First-principles data

formula & system & functional & H-O distance at the transition state (a bond that the reaction forms) [Å] & N-Si distance at the transition state (a bond that the reaction forms) [Å] & N-H distance at the transition state (a bond that the reaction breaks) [Å] & O-Si distance at the transition state (a bond that the reaction breaks) [Å] & lower bound on the transition state's imaginary frequency [cm-1] \\
\hline
α-cristobalite SiO$_{2}$(101) with a surface Si-H density of 4.9 nm⁻² & reaction aniline → NHPh* + H* (by N-H scission, opening one of the surface's Si-O bonds), slab cell with a surface area of 1.63 nm² & r2SCAN+rVV10 & 1.10 & 1.88 & 1.41 & 1.99 & 650 \\